LDA run on CaMgHf2P4 (P4/mmm, No. 123) finished: volume = 18.2 Å3/atom